First-principles data

crystal & case & method & remark & result \\
\hline
NH3 on GaN(0001) terminated by a 3:1 mix of OH and H2O on the top Ga atoms & coverage 0.95 per nm², intact & RPBE-D3//r²SCAN+rVV10 & not checked against measurements; the slab has an unscreened polarization field; the surface is metastable, as it has a lower form; at best metastable, as a reacted form is lower in r2SCAN+rVV10 & E_slab+ads − E_slab − E_ads,free -0.56 eV \\
NiCp(NO) adsorbed on Al/Ni-terminated NiAl(110) & - & RPBE//rev-vdW-DF2 & the same calculation in rev-vdW-DF2 missed its lab check & chemisorption or physisorption energy (negative if bound) -0.57 eV; formation energy w.r.t. Ni(s) + CH4(g) + NH3(g) + H2O(g) + H2(g) 9.02 eV \\